First-principles data

[PBEsol] RP-type layered perovskite Sr4Hf3O10, relaxed to zero stress (remark: not checked against measurements; the Ruddlesden-Popper cell can't hold tilts that may lower it): energy relative to 3 perovskite SrHfO3 + 1 rock-salt SrO = 67.5 meV per formula unit